Task: estimate the r2SCAN+rVV10 result for Tl₂AgICl₄ (P2/m).
Answer: average Tl Bader charge 0.77 e, average Ag Bader charge 0.53 e, average I Bader charge 0.33 e and average Cl Bader charge -0.60 e